DFT results

r2SCAN shifted to the HSE06 gap + spin-orbit coupling predicts that Li2PbSiSe4 [Cm] has a RI (long-wavelength limit) of 2.79, an electronic dielectric constant of 7.78, a refractive index n (λ = 589 nm) of 3.33, an optical anisotropy Δn in the long-wavelength limit of 0.095, a birefringence at a wavelength of 589 nm of 0.157 and a direct absorption edge (α = 1 μm⁻¹) of 1.77 eV.

r2SCAN shifted to the HSE06 gap predicts that Nd3MnGaS7 [P63] has a RI (long-wavelength limit) of 2.51, an electronic dielectric constant of 6.30, a refractive index n (λ = 589 nm) of 2.65, an optical anisotropy Δn in the long-wavelength limit of 0.025, a birefringence at a wavelength of 589 nm of 0.048 and an Abbe number (ν_d) of 12.

r2SCAN+U+rVV10 shifted to the HSE06 gap predicts that Fe2HBr6 [P-1] has a RI (long-wavelength limit) of 1.98, an electronic dielectric constant of 3.92, a refractive index n (λ = 589 nm) of 2.22, an optical anisotropy Δn in the long-wavelength limit of 0.185, a birefringence at a wavelength of 589 nm of 0.269 and a direct absorption edge (α = 1 μm⁻¹) of 2.19 eV.

r2SCAN shifted to the HSE06 gap gives double perovskite Ba2SmSbO6 (remark: 4f levels left out) a RI (long-wavelength limit) of 1.94, an electronic dielectric constant of 3.76, a refractive index n (λ = 589 nm) of 1.97, an Abbe number (ν_d) of 44, a direct absorption edge (α = 1 μm⁻¹) of 6.29 eV and a theoretical optical absorption onset relative to E_g of 0.58 eV.

r2SCAN shifted to the HSE06 gap predicts that Rb2Li2HfS4 [C2/m] has a RI (long-wavelength limit) of 2.18, an electronic dielectric constant of 4.75, a refractive index n (λ = 589 nm) of 2.31, an optical anisotropy Δn in the long-wavelength limit of 0.126, a birefringence at a wavelength of 589 nm of 0.200 and a direct absorption edge (α = 1 μm⁻¹) of 2.54 eV.

r2SCAN+rVV10 shifted to the HSE06 gap predicts that LaAuS2 [Pnnm] has a RI (long-wavelength limit) of 2.62, an electronic dielectric constant of 6.89, a refractive index n (λ = 589 nm) of 2.89, an optical anisotropy Δn in the long-wavelength limit of 0.195, a birefringence at a wavelength of 589 nm of 0.324 and a direct absorption edge (α = 1 μm⁻¹) of 2.36 eV.

r2SCAN+rVV10 shifted to the HSE06 gap gives Ba2InSbTe5 [Pnma] a RI (long-wavelength limit) of 3.22, an electronic dielectric constant of 10.4, a refractive index n (λ = 589 nm) of 3.88, an optical anisotropy Δn in the long-wavelength limit of 0.439, a birefringence at a wavelength of 589 nm of 0.842 and a direct absorption edge (α = 1 μm⁻¹) of 1.57 eV.

r2SCAN shifted to the HSE06 gap predicts that Na4YPu3S8 [R-3m] has a RI (long-wavelength limit) of 2.26, an electronic dielectric constant of 5.11, a refractive index n (λ = 589 nm) of 2.46, an optical anisotropy Δn in the long-wavelength limit of 0.250, a birefringence at a wavelength of 589 nm of 0.399 and a direct absorption edge (α = 1 μm⁻¹) of 2.34 eV.

r2SCAN+rVV10 shifted to the HSE06 gap gives Cs2RbMgCl5 [Immm] a RI (long-wavelength limit) of 1.62, an electronic dielectric constant of 2.63, a refractive index n (λ = 589 nm) of 1.64, an optical anisotropy Δn in the long-wavelength limit of 0.018, a birefringence at a wavelength of 589 nm of 0.019 and an Abbe number (ν_d) of 50.

r2SCAN+rVV10 shifted to the HSE06 gap predicts that RbNaZnS2 [C2/c] has a RI (long-wavelength limit) of 1.97, an electronic dielectric constant of 3.89, a refractive index n (λ = 589 nm) of 2.04, an optical anisotropy Δn in the long-wavelength limit of 0.081, a birefringence at a wavelength of 589 nm of 0.087 and an Abbe number (ν_d) of 19.

r2SCAN shifted to the HSE06 gap predicts that Pb2Ti4O9F2 [C2/m] has a RI (long-wavelength limit) of 2.24, an electronic dielectric constant of 5.01, a refractive index n (λ = 589 nm) of 2.32, an optical anisotropy Δn in the long-wavelength limit of 0.056, a birefringence at a wavelength of 589 nm of 0.070 and an Abbe number (ν_d) of 22.

r2SCAN shifted to the HSE06 gap predicts that CaIn2S4 [Cmcm] has a RI (long-wavelength limit) of 2.63, an electronic dielectric constant of 6.92, a refractive index n (λ = 589 nm) of 2.94, an optical anisotropy Δn in the long-wavelength limit of 0.068, a birefringence at a wavelength of 589 nm of 0.201 and a direct absorption edge (α = 1 μm⁻¹) of 2.09 eV.

r2SCAN+rVV10 shifted to the HSE06 gap predicts that Sr6PdP2N [P21/c] has a RI (long-wavelength limit) of 3.50, an electronic dielectric constant of 12.2, a refractive index n (λ = 589 nm) of 3.39, an optical anisotropy Δn in the long-wavelength limit of 0.269, a birefringence at a wavelength of 589 nm of 0.468 and a direct absorption edge (α = 1 μm⁻¹) of 0.50 eV.

r2SCAN+rVV10 shifted to the HSE06 gap predicts that CsTl2SeF [P21/m] has a RI (long-wavelength limit) of 2.67, an electronic dielectric constant of 7.14, a refractive index n (λ = 589 nm) of 3.17, an optical anisotropy Δn in the long-wavelength limit of 0.522, a birefringence at a wavelength of 589 nm of 1.141 and a direct absorption edge (α = 1 μm⁻¹) of 1.50 eV.

r2SCAN+U shifted to the HSE06 gap gives Ba2CuMgFe2F14 [C2/c] a RI (long-wavelength limit) of 1.50, an electronic dielectric constant of 2.26, a refractive index n (λ = 589 nm) of 1.51, an optical anisotropy Δn in the long-wavelength limit of 0.012, a birefringence at a wavelength of 589 nm of 0.013 and an Abbe number (ν_d) of 84.

r2SCAN+rVV10 shifted to the HSE06 gap gives SbNH3F6 [C2/c] a RI (long-wavelength limit) of 1.46, an electronic dielectric constant of 2.14, a refractive index n (λ = 589 nm) of 1.47, an optical anisotropy Δn in the long-wavelength limit of 0.005, a birefringence at a wavelength of 589 nm of 0.006 and an Abbe number (ν_d) of 89.